Relaxed structures from a DFT study of interstitial H near the interface of Al2SiO5 on GaN(0001)

They can include metastable forms and reference structures, such as a clean host or a free molecule. Learned potentials proposed many of the starting structures, and made any amorphous part.

A periodic cell (Al30Ga75H5N75O76Si15, net moment 1 μB), relaxed in r2SCAN:
276
Lattice="11.4785 0 0 -0.4415 11.47 0 0.5053 -0.5656 23.5528" pbc="T T T"
N 3.596 0.921 0.035
N 8.098 5.539 0.041
N 10.301 7.838 0.043
N 1.013 10.132 0.037
N 0.474 1.659 0.051
N 2.695 3.944 0.078
N 9.4 10.876 0.058
N 4.963 6.282 0.356
Ga 8.475 0.729 0.491
Ga 5.4 1.471 0.504
Ga 10.695 3.001 0.648
Ga 7.575 3.724 0.555
Ga 4.479 4.408 0.627
Ga 1.433 5.288 0.645
Ga 9.9 5.997 0.618
Ga 6.814 6.862 0.61
Ga 3.561 7.6 0.572
Ga 5.884 9.84 0.577
Ga 2.823 10.574 0.623
Ga 2.241 2.175 0.704
Ga 0.588 8.332 0.666
Ga 8.962 9.092 0.71
Ga -0.319 11.379 0.722
H 4.97 6.313 1.364
N 8.483 0.687 2.47
N 5.409 1.438 2.48
N 7.604 3.741 2.515
N 5.864 9.873 2.531
N 2.298 2.188 2.622
N 10.699 2.979 2.589
N 4.513 4.487 2.599
N 1.439 5.292 2.588
N 9.836 6.035 2.564
N 6.743 6.811 2.589
N 3.62 7.567 2.575
N 0.571 8.329 2.591
N 8.959 9.097 2.624
N 2.768 10.616 2.568
N -0.334 11.373 2.634
Ga 6.731 0.183 3.178
Ga 3.656 0.925 3.215
Ga 8.919 2.465 3.18
Ga 5.847 3.216 3.19
Ga 2.75 3.988 3.232
Ga 11.152 4.762 3.227
Ga 8.059 5.521 3.2
Ga 10.281 7.813 3.24
Ga 7.175 8.592 3.227
Ga 4.095 9.345 3.209
Ga 9.36 10.895 3.23
Ga 0.533 1.696 3.262
Ga 4.961 6.286 3.292
Ga 1.886 7.059 3.263
Ga 1.012 10.111 3.253
N 6.732 0.176 5.137
N 8.933 2.459 5.135
N 5.846 3.224 5.143
N 3.641 0.928 5.168
N 0.545 1.69 5.203
N 2.748 3.985 5.18
N 11.153 4.756 5.169
N 8.059 5.52 5.153
N 4.959 6.287 5.199
N 1.876 7.058 5.201
N 10.277 7.825 5.183
N 7.169 8.59 5.173
N 4.085 9.35 5.165
N 0.999 10.116 5.196
N 9.375 10.884 5.174
Ga 11.582 -0.095 5.844
Ga 8.493 0.685 5.803
Ga 5.404 1.445 5.794
Ga 2.316 2.2 5.83
Ga 10.695 2.972 5.799
Ga 7.611 3.731 5.783
Ga 4.517 4.491 5.806
Ga 1.436 5.268 5.819
Ga 9.829 6.034 5.793
Ga 6.734 6.8 5.804
Ga 3.643 7.575 5.832
Ga 0.561 8.339 5.847
Ga 8.938 9.097 5.813
Ga 5.842 9.865 5.811
Ga 2.764 10.617 5.839
N 5.389 1.454 7.74
N 10.703 2.972 7.749
N 7.609 3.73 7.735
N 4.508 4.505 7.75
N 9.838 6.037 7.736
N 6.714 6.796 7.746
N 11.573 -0.102 7.809
N 8.504 0.682 7.754
N 2.309 2.197 7.795
N 1.44 5.273 7.763
N 3.649 7.564 7.77
N 0.572 8.354 7.799
N 8.938 9.088 7.765
N 5.833 9.863 7.763
N 2.753 10.611 7.803
Ga 8.06 5.529 8.326
Ga 6.724 0.191 8.36
Ga 3.646 0.918 8.423
Ga 0.527 1.69 8.408
Ga 8.942 2.467 8.383
Ga 5.83 3.24 8.373
Ga 2.754 3.997 8.405
Ga 11.156 4.754 8.371
Ga 4.95 6.279 8.415
Ga 1.893 7.057 8.412
Ga 10.281 7.821 8.385
Ga 7.164 8.579 8.383
Ga 9.356 10.862 8.438
Ga 4.075 9.328 8.45
Ga 0.996 10.133 8.492
N 6.717 0.219 10.287
N 8.952 2.483 10.346
N 5.82 3.257 10.319
N 11.169 4.748 10.323
N 8.077 5.544 10.254
N 1.902 7.053 10.346
N 10.315 7.808 10.327
N 7.152 8.564 10.324
N 3.643 0.912 10.393
N 0.505 1.683 10.376
N 2.742 3.997 10.372
N 4.942 6.258 10.373
N 4.073 9.299 10.406
N 9.314 10.848 10.419
N 0.985 10.163 10.515
Ga 5.407 1.46 10.943
Ga 2.29 2.197 10.894
Ga 7.602 3.787 10.856
Ga 9.835 6.033 10.864
Ga 6.72 6.775 10.902
Ga 5.851 9.878 10.912
Ga 8.447 0.706 10.969
Ga 10.701 2.997 10.983
Ga 4.504 4.502 11.035
Ga 1.437 5.294 10.961
Ga 0.589 8.318 10.969
Ga 8.917 9.014 11.027
Ga 11.488 -0.074 11.063
Ga 3.648 7.52 11.128
Ga 2.82 10.595 11.132
H 9.026 8.666 12.512
O 5.998 10.316 12.631
O 7.568 3.827 12.707
O 9.79 5.668 12.714
O 6.83 6.406 12.693
O 8.348 1.073 12.841
O 5.453 1.809 12.81
O 2.237 2.076 12.764
O 0.975 8.184 12.796
O 11.079 0.361 12.92
O 11.102 3.15 12.898
O 4.162 4.165 12.899
O 1.179 5.466 12.859
O 3.571 7.088 12.913
O 3.306 10.517 12.91
Al 7.114 2.254 13.402
Al 0.611 1.765 13.515
Al 11.147 4.827 13.479
Al 8.184 5.43 13.5
Al 3.869 2.25 13.597
Al 2.124 6.693 13.775
Al 9.5 0.176 13.899
O 8.124 10.093 14.047
Si 6.438 10.071 14.12
Si 0.549 8.846 14.216
Al 6.355 7.048 14.299
Si 4.259 4.788 14.419
Si 2.865 10.838 14.405
O 10.491 8.923 14.504
O 1.331 10.236 14.46
O 8.135 7.042 14.617
O 3.46 0.941 14.713
O 5.938 8.647 14.676
O 8.703 4.486 14.893
O 5.529 5.621 14.858
Al 8.832 8.638 14.863
O 7.144 2.351 15.076
O 4.091 3.275 15.116
O 2.907 5.505 15.059
O 1.138 7.557 15.116
O 6.454 -0.282 15.174
O 0.764 1.684 15.19
O 11.182 5.228 15.257
O 9.714 0.72 15.494
O 3.537 10.291 15.86
Si 9.749 4.742 16.011
Al 0.081 6.745 16.447
O 8.628 9.188 16.46
Al 1.018 0.784 16.575
Si 6.663 2.418 16.552
Al 5.587 -0.36 16.655
Al 3.579 2.357 16.666
O 5.285 1.521 16.83
O 10.075 3.345 16.829
O 1.729 3.491 16.889
Al 2.73 5.013 16.883
O 9.708 6.101 16.946
O 0.728 10.541 16.892
Al 9.464 1.372 17.02
O 6.577 3.889 17.154
O 2.646 0.961 17.31
O 1.456 6.159 17.414
Al 2.631 10.633 17.408
O 7.748 1.62 17.549
O 3.887 6.63 17.51
O 6.755 6.823 17.532
O 11.143 8.113 17.467
Al 11.692 3.228 17.658
O 3.943 3.861 17.699
O 6.534 10.166 17.777
O 11.287 1.384 17.884
Si 8.137 9.703 17.854
Si 0.375 9.401 18.007
O 9.355 -0.287 18.247
Al 8.442 6.755 18.163
O 2.018 9.043 18.209
O 4.191 10.815 18.225
Si 5.335 6.948 18.251
Al 2.444 7.309 18.392
Al 5.501 4.043 18.486
O 8.395 8.433 18.856
O 11.302 4.144 19.084
O 4.985 8.277 19.105
Al 5.413 10.02 19.185
O 11.231 10.193 19.235
Al 10.736 0.152 19.259
O 8.785 5.324 19.253
O 5.403 5.63 19.309
Al 7.521 1.805 19.408
O 9.173 2.568 19.421
O 6.169 2.903 19.636
Si 9.764 4.118 19.622
O 7.107 0.168 20.029
O 2.219 6.911 20.01
O 10.68 0.916 20.901
Al 5.666 5.965 21.031
O 5.392 9.966 21.026
O 1.77 -0.376 21.297
O 7.67 2.162 21.331
O 1.413 2.562 21.294
O 10.153 3.852 21.252
O 2.383 4.699 21.306
O 9.441 7.274 21.27
O 6.395 7.51 21.277
O 8.074 9.861 21.307
O 4.588 2.465 21.415
O 0.381 6.038 21.446
O 0.277 8.635 21.428
O 2.954 9.017 21.365
Al 9.447 2.183 21.529
Si 6.171 2.95 21.537
Si 2.449 6.328 21.487
Si 6.776 10.79 21.458
Al 0.493 4.228 21.575
O 6.383 4.552 21.608
O 4.125 6.643 21.568
Al 7.986 8.142 21.632
Al 4.62 8.447 21.62
Al 0.833 0.981 21.751
Al 3.061 3.156 21.786
Si 10.922 7.307 21.845
Si 1.548 9.591 21.819
H 4.052 0.369 22.567
H 8.6 4.998 22.574
H 9.913 10.239 22.591
N 7.19 -0.347 23.224
N 9.474 1.942 23.416
N 6.309 2.679 23.423
N 2.323 6.523 23.359
N 11.713 4.169 23.502
N 7.773 8.054 23.542
N 4.651 8.753 23.516

A periodic cell (Al30Ga75H5N75O76Si15, charge +1), relaxed in r2SCAN:
276
Lattice="11.4785 0 0 -0.4415 11.47 0 0.5053 -0.5656 23.5528" pbc="T T T"
N 3.58 0.935 0.029
N 0.467 1.677 0.048
N 10.27 7.851 0.042
N 7.227 8.607 0.034
N 0.987 10.156 0.023
N 2.656 3.994 0.086
N 8.049 5.559 0.07
N 9.376 10.876 0.069
Ga 8.451 0.724 0.492
Ga 5.383 1.493 0.492
Ga 7.562 3.737 0.534
Ga 1.341 5.356 0.455
Ga 3.624 7.542 0.509
Ga 5.841 9.835 0.549
Ga 10.677 3.017 0.613
Ga 4.485 4.516 0.556
Ga 9.853 6.01 0.574
Ga 6.677 6.832 0.614
Ga 0.563 8.36 0.63
Ga 2.812 10.554 0.566
Ga 2.235 2.207 0.668
Ga 8.926 9.084 0.707
Ga -0.339 11.392 0.703
H 2.216 5.024 2.434
N 1.309 5.482 2.44
N 8.478 0.687 2.477
N 5.405 1.436 2.482
N 7.624 3.741 2.505
N 9.832 6.04 2.546
N 3.614 7.548 2.52
N 5.849 9.876 2.521
N 2.759 10.582 2.537
N 2.307 2.127 2.607
N 10.711 2.982 2.57
N 4.52 4.474 2.557
N 6.712 6.801 2.576
N 0.537 8.379 2.567
N 8.94 9.098 2.626
N -0.351 11.392 2.624
Ga 6.731 0.173 3.17
Ga 3.679 0.838 3.196
Ga 8.93 2.46 3.166
Ga 5.902 3.203 3.163
Ga 11.118 4.756 3.203
Ga 8.052 5.532 3.173
Ga 4.943 6.287 3.183
Ga 1.871 7.175 3.233
Ga 10.266 7.821 3.219
Ga 7.155 8.587 3.199
Ga 4.095 9.324 3.17
Ga 0.993 10.137 3.233
Ga 9.35 10.891 3.22
Ga 0.52 1.694 3.257
Ga 3.051 3.647 3.397
N 6.731 0.176 5.13
N 8.941 2.459 5.122
N 5.847 3.224 5.12
N 11.166 4.753 5.137
N 8.061 5.519 5.131
N 4.954 6.28 5.135
N 4.081 9.341 5.134
N 3.642 0.919 5.154
N 0.549 1.688 5.197
N 2.774 3.953 5.216
N 1.877 7.06 5.164
N 10.277 7.824 5.166
N 7.164 8.588 5.151
N 0.997 10.119 5.18
N 9.373 10.884 5.164
Ga 11.575 -0.101 5.838
Ga 8.495 0.684 5.795
Ga 5.407 1.444 5.788
Ga 10.699 2.973 5.793
Ga 7.62 3.732 5.77
Ga 4.56 4.516 5.823
Ga 1.439 5.274 5.789
Ga 9.83 6.034 5.773
Ga 6.724 6.797 5.77
Ga 3.655 7.563 5.803
Ga 0.557 8.341 5.832
Ga 8.931 9.093 5.795
Ga 5.839 9.859 5.791
Ga 2.765 10.6 5.828
Ga 2.308 2.155 5.872
N 8.508 0.683 7.741
N 5.39 1.456 7.729
N 10.709 2.973 7.737
N 7.612 3.727 7.718
N 4.519 4.505 7.749
N 1.451 5.266 7.73
N 9.845 6.03 7.712
N 6.715 6.79 7.716
N 3.655 7.555 7.742
N 8.94 9.087 7.745
N 5.834 9.862 7.741
N 11.575 -0.103 7.797
N 2.314 2.188 7.81
N 0.578 8.351 7.779
N 2.757 10.606 7.786
Ga 6.728 0.189 8.348
Ga 8.064 5.529 8.313
Ga 3.657 0.906 8.431
Ga 0.523 1.686 8.414
Ga 8.947 2.468 8.381
Ga 5.839 3.237 8.38
Ga 2.762 4 8.408
Ga 11.164 4.755 8.364
Ga 4.958 6.281 8.417
Ga 1.899 7.051 8.396
Ga 10.282 7.817 8.367
Ga 7.165 8.574 8.365
Ga 4.08 9.32 8.435
Ga 9.356 10.859 8.433
Ga 0.999 10.131 8.482
N 8.084 5.544 10.235
N 6.721 0.221 10.267
N 8.958 2.486 10.337
N 5.825 3.259 10.32
N 11.178 4.751 10.31
N 1.905 7.047 10.325
N 10.315 7.808 10.301
N 7.152 8.563 10.302
N 3.649 0.906 10.392
N 0.509 1.687 10.368
N 2.75 4.001 10.369
N 4.948 6.256 10.368
N 4.079 9.292 10.384
N 9.318 10.85 10.41
N 0.988 10.166 10.491
Ga 5.415 1.457 10.949
Ga 2.296 2.199 10.894
Ga 7.61 3.792 10.861
Ga 9.84 6.035 10.862
Ga 6.729 6.774 10.899
Ga 0.589 8.316 10.949
Ga 5.854 9.877 10.9
Ga 8.447 0.708 10.969
Ga 10.706 3.004 10.989
Ga 1.441 5.296 10.973
Ga 8.917 9.011 11.013
Ga 11.494 -0.071 11.063
Ga 4.511 4.504 11.058
Ga 3.648 7.518 11.123
Ga 2.824 10.582 11.128
H 9.024 8.642 12.491
O 6.027 10.355 12.603
O 7.584 3.831 12.707
O 9.798 5.674 12.705
O 6.845 6.401 12.683
O 8.359 1.086 12.834
O 5.464 1.815 12.803
O 2.243 2.088 12.752
O 0.969 8.186 12.755
O 11.098 0.373 12.912
O 11.108 3.159 12.888
O 4.167 4.161 12.922
O 1.188 5.455 12.869
O 3.577 7.069 12.899
O 3.318 10.431 12.891
Al 7.121 2.26 13.411
Al 0.624 1.782 13.523
Al 11.142 4.833 13.502
Al 8.199 5.428 13.518
Al 3.873 2.24 13.607
Al 2.16 6.655 13.8
Al 9.515 0.188 13.893
O 8.151 10.098 14.016
Si 6.463 10.085 14.094
Si 0.561 8.828 14.183
Al 6.355 7.046 14.287
O 1.337 10.215 14.444
Si 2.878 10.798 14.383
Si 4.282 4.767 14.456
O 10.501 8.879 14.478
O 8.132 7.034 14.622
O 5.949 8.657 14.621
O 3.471 0.896 14.652
Al 8.841 8.632 14.85
O 8.775 4.476 14.889
O 5.564 5.603 14.856
O 7.125 2.414 15.079
O 4.096 3.251 15.14
O 2.948 5.507 15.107
O 1.172 7.553 15.082
O 6.484 -0.269 15.153
O 0.801 1.758 15.195
O 11.199 5.265 15.273
O 9.739 0.777 15.468
O 3.56 10.283 15.847
Si 9.773 4.778 16.048
Al 0.097 6.783 16.425
O 8.627 9.231 16.423
Al 5.621 -0.374 16.642
Al 1.078 0.883 16.594
Si 6.691 2.45 16.573
Al 3.675 2.398 16.746
O 5.329 1.527 16.84
O 10.107 3.42 16.924
O 0.762 10.629 16.884
Al 9.498 1.359 17.024
O 1.731 3.544 17.024
Al 2.759 5.049 16.97
O 9.698 6.147 16.958
O 6.621 3.9 17.225
O 2.708 1.012 17.312
O 1.454 6.205 17.417
O 11.161 8.186 17.382
Al 2.66 10.666 17.39
O 7.782 1.612 17.525
O 4.01 3.897 17.735
O 3.889 6.631 17.687
O 6.702 6.811 17.717
O 6.53 10.139 17.748
Al 11.698 3.275 17.783
Si 8.143 9.711 17.829
O 11.304 1.416 17.909
Si 0.391 9.457 17.961
O 9.368 -0.27 18.227
Al 8.422 6.762 18.211
O 2.026 9.087 18.182
O 4.215 10.826 18.213
Al 2.408 7.356 18.421
Si 5.315 6.918 18.512
Al 5.56 4.093 18.584
O 8.432 8.463 18.834
Al 5.443 10.08 19.211
O 11.241 10.205 19.214
Al 10.746 0.156 19.258
O 11.307 4.097 19.289
O 8.795 5.323 19.253
O 4.963 8.318 19.288
Al 7.517 1.722 19.372
O 9.135 2.545 19.455
O 5.388 5.597 19.538
O 6.178 2.817 19.638
Si 9.695 4.097 19.684
O 7.09 0.073 19.948
O 2.055 6.986 20.023
O 10.666 0.91 20.908
O 5.343 10.038 21.082
O 1.744 -0.358 21.287
O 7.631 1.952 21.348
O 1.403 2.571 21.27
O 10.022 3.834 21.314
O 2.308 4.742 21.282
O 9.373 7.308 21.282
O 6.348 7.496 21.34
O 8.037 9.867 21.347
O 4.588 2.621 21.426
Al 0.408 4.237 21.427
O 0.255 6.034 21.427
O 0.221 8.661 21.443
O 2.922 9.047 21.352
Al 9.404 2.138 21.537
Si 6.221 2.93 21.501
O 6.687 4.472 21.497
Al 5.665 5.873 21.476
Si 2.416 6.376 21.454
O 4.049 6.679 21.478
Al 4.607 8.439 21.492
Si 6.749 10.813 21.473
Al 0.823 0.999 21.741
Al 7.921 8.147 21.68
Al 3.023 3.217 21.771
Si 10.86 7.325 21.832
Si 1.513 9.603 21.795
H 4.042 0.371 22.56
H 8.517 5 22.603
H 9.884 10.234 22.603
N 7.171 -0.34 23.255
N 2.294 6.567 23.315
N 9.451 1.93 23.431
N 6.298 2.694 23.424
N 11.64 4.17 23.429
N 5.454 5.713 23.527
N 4.624 8.74 23.478

A periodic cell (Al30Ga75H5N75O76Si15, charge +1), relaxed in r2SCAN:
276
Lattice="11.4785 0 0 -0.4415 11.47 0 0.5053 -0.5656 23.5528" pbc="T T T"
N 3.579 0.923 0.025
N 0.461 1.663 0.044
N 10.274 7.843 0.047
N 7.228 8.601 0.034
N 0.988 10.136 0.029
N 2.671 3.965 0.063
N 8.053 5.551 0.074
N 9.374 10.868 0.069
Ga 8.448 0.715 0.493
Ga 5.379 1.487 0.494
Ga 7.558 3.73 0.54
Ga 1.352 5.297 0.45
Ga 3.629 7.538 0.514
Ga 10.671 2.997 0.612
Ga 4.495 4.507 0.561
Ga 9.858 6.003 0.57
Ga 6.68 6.827 0.615
Ga 0.571 8.338 0.637
Ga 5.841 9.83 0.551
Ga 2.813 10.55 0.576
Ga 2.234 2.189 0.669
Ga 8.926 9.077 0.709
Ga -0.34 11.378 0.702
H 2.507 5.473 2.192
N 8.476 0.686 2.477
N 5.398 1.442 2.478
N 7.604 3.74 2.509
N 1.536 5.353 2.514
N 9.859 6.034 2.544
N 3.609 7.553 2.53
N 5.85 9.878 2.521
N 2.758 10.602 2.544
N 2.29 2.151 2.602
N 10.71 2.982 2.568
N 4.488 4.487 2.553
N 6.723 6.802 2.576
N 0.546 8.356 2.576
N 8.943 9.093 2.627
N -0.354 11.379 2.622
Ga 6.721 0.182 3.169
Ga 3.66 0.89 3.196
Ga 8.912 2.461 3.167
Ga 5.847 3.221 3.16
Ga 11.095 4.738 3.216
Ga 8.051 5.524 3.174
Ga 4.951 6.285 3.182
Ga 10.269 7.823 3.228
Ga 7.155 8.59 3.202
Ga 4.092 9.339 3.173
Ga 0.999 10.135 3.235
Ga 9.347 10.89 3.222
Ga 0.523 1.683 3.251
Ga 2.82 3.843 3.29
Ga 1.874 7.182 3.286
N 6.728 0.182 5.128
N 8.939 2.465 5.12
N 5.842 3.23 5.117
N 11.174 4.763 5.131
N 8.064 5.523 5.129
N 4.953 6.285 5.134
N 4.079 9.347 5.136
N 3.638 0.926 5.153
N 0.546 1.692 5.191
N 2.754 3.972 5.189
N 1.874 7.071 5.196
N 10.276 7.829 5.171
N 7.162 8.591 5.152
N 0.994 10.122 5.181
N 9.371 10.887 5.165
Ga 11.575 -0.094 5.837
Ga 8.492 0.689 5.794
Ga 5.401 1.452 5.782
Ga 2.314 2.181 5.844
Ga 10.699 2.972 5.791
Ga 7.61 3.735 5.765
Ga 4.535 4.509 5.794
Ga 1.447 5.276 5.808
Ga 9.829 6.041 5.777
Ga 6.721 6.799 5.77
Ga 3.662 7.571 5.812
Ga 0.552 8.353 5.848
Ga 8.928 9.098 5.798
Ga 5.838 9.866 5.791
Ga 2.764 10.612 5.826
N 8.507 0.687 7.74
N 5.389 1.461 7.725
N 10.707 2.98 7.733
N 7.609 3.732 7.715
N 4.512 4.509 7.734
N 1.445 5.274 7.743
N 9.844 6.034 7.712
N 6.714 6.794 7.716
N 3.654 7.561 7.748
N 8.938 9.091 7.747
N 5.833 9.867 7.741
N 11.573 -0.097 7.796
N 2.312 2.198 7.795
N 0.574 8.358 7.789
N 2.755 10.612 7.786
Ga 6.725 0.195 8.346
Ga 8.061 5.532 8.312
Ga 3.652 0.916 8.423
Ga 0.525 1.694 8.407
Ga 8.944 2.473 8.378
Ga 5.833 3.244 8.371
Ga 2.761 4.003 8.405
Ga 11.161 4.759 8.369
Ga 4.955 6.28 8.412
Ga 1.898 7.058 8.402
Ga 10.279 7.822 8.373
Ga 7.161 8.578 8.366
Ga 4.079 9.327 8.437
Ga 9.355 10.865 8.432
Ga 0.998 10.14 8.485
N 8.082 5.547 10.235
N 6.719 0.226 10.265
N 8.956 2.49 10.335
N 5.823 3.264 10.314
N 11.175 4.755 10.313
N 1.904 7.052 10.33
N 10.312 7.811 10.306
N 7.15 8.566 10.302
N 3.647 0.912 10.386
N 0.507 1.692 10.364
N 2.748 4.004 10.368
N 4.946 6.258 10.365
N 4.077 9.297 10.386
N 9.316 10.854 10.409
N 0.986 10.171 10.493
Ga 5.413 1.463 10.943
Ga 2.294 2.202 10.892
Ga 7.607 3.795 10.858
Ga 9.837 6.039 10.865
Ga 6.726 6.777 10.898
Ga 5.853 9.882 10.9
Ga 8.446 0.711 10.966
Ga 10.704 3.006 10.989
Ga 1.44 5.299 10.973
Ga 0.587 8.321 10.951
Ga 8.914 9.016 11.014
Ga 11.492 -0.065 11.06
Ga 4.509 4.507 11.056
Ga 3.648 7.522 11.124
Ga 2.823 10.589 11.127
H 9.022 8.648 12.492
O 6.028 10.357 12.604
O 7.583 3.831 12.705
O 9.796 5.675 12.708
O 6.845 6.402 12.682
O 8.359 1.087 12.832
O 5.463 1.817 12.799
O 2.243 2.087 12.751
O 0.969 8.19 12.757
O 11.098 0.375 12.911
O 11.108 3.16 12.889
O 4.166 4.163 12.922
O 1.188 5.457 12.87
O 3.578 7.072 12.9
O 3.316 10.44 12.891
Al 7.12 2.26 13.408
Al 0.624 1.783 13.523
Al 11.142 4.835 13.502
Al 8.197 5.427 13.518
Al 3.874 2.241 13.605
Al 2.16 6.657 13.8
Al 9.515 0.188 13.891
O 8.152 10.098 14.019
Si 6.463 10.085 14.095
Si 0.561 8.831 14.186
Al 6.354 7.047 14.284
O 1.338 10.218 14.448
Si 2.878 10.801 14.385
Si 4.283 4.767 14.455
O 10.502 8.882 14.482
O 8.131 7.033 14.623
O 5.948 8.657 14.621
O 3.473 0.9 14.656
Al 8.842 8.631 14.85
O 8.775 4.475 14.891
O 5.564 5.603 14.855
O 7.126 2.41 15.077
O 4.099 3.251 15.139
O 2.948 5.506 15.108
O 1.173 7.554 15.084
O 6.485 -0.272 15.155
O 0.802 1.755 15.195
O 11.198 5.266 15.274
O 9.741 0.775 15.467
O 3.56 10.283 15.848
Si 9.773 4.777 16.049
Al 0.099 6.782 16.425
O 8.625 9.224 16.425
Al 5.621 -0.379 16.643
Al 1.08 0.881 16.595
Si 6.694 2.447 16.571
Al 3.681 2.392 16.742
O 5.333 1.523 16.841
O 10.109 3.421 16.929
O 0.764 10.627 16.89
Al 9.5 1.353 17.023
O 1.728 3.544 17.026
Al 2.759 5.045 16.97
O 9.696 6.145 16.961
O 6.622 3.898 17.222
O 2.71 1.01 17.313
O 1.454 6.202 17.419
O 11.161 8.184 17.385
Al 2.66 10.663 17.393
O 7.786 1.61 17.525
O 4.01 3.891 17.734
O 3.888 6.626 17.689
O 6.701 6.804 17.725
Al 11.698 3.272 17.787
Si 8.142 9.704 17.831
O 6.529 10.132 17.751
O 11.303 1.413 17.91
Si 0.392 9.453 17.965
O 9.367 -0.275 18.227
Al 8.423 6.757 18.214
O 2.026 9.082 18.188
O 4.215 10.821 18.215
Al 2.408 7.35 18.426
Si 5.313 6.911 18.518
Al 5.562 4.089 18.582
O 8.433 8.457 18.837
Al 5.441 10.074 19.213
O 11.241 10.201 19.217
Al 10.744 0.151 19.258
O 11.312 4.09 19.301
O 8.8 5.319 19.258
O 4.959 8.311 19.293
Al 7.521 1.715 19.372
O 9.139 2.54 19.458
O 5.383 5.59 19.542
O 6.188 2.815 19.633
Si 9.696 4.091 19.691
O 7.089 0.066 19.949
O 2.056 6.969 20.027
O 10.665 0.901 20.91
O 5.341 10.03 21.084
O 1.747 -0.372 21.293
O 7.634 1.944 21.346
O 1.404 2.555 21.262
O 10.027 3.826 21.321
O 2.31 4.723 21.282
O 9.376 7.296 21.288
O 6.347 7.488 21.341
O 8.036 9.858 21.346
O 4.595 2.596 21.41
Al 0.415 4.222 21.415
O 0.266 6.023 21.441
O 0.223 8.649 21.444
O 2.92 9.031 21.355
Al 9.404 2.13 21.54
Si 6.224 2.921 21.498
O 6.685 4.464 21.499
Al 5.663 5.865 21.482
Si 2.412 6.358 21.46
O 4.044 6.669 21.49
Al 4.606 8.431 21.494
Si 6.748 10.805 21.474
Al 0.822 0.985 21.74
Al 7.922 8.138 21.679
Al 3.031 3.193 21.755
Si 10.863 7.315 21.837
Si 1.514 9.589 21.801
H 4.041 0.358 22.556
H 8.52 4.992 22.606
H 9.88 10.227 22.602
N 7.17 -0.347 23.255
N 2.298 6.53 23.34
N 9.447 1.922 23.433
N 6.299 2.685 23.418
N 11.643 4.155 23.442
N 5.459 5.708 23.528
N 4.623 8.734 23.481
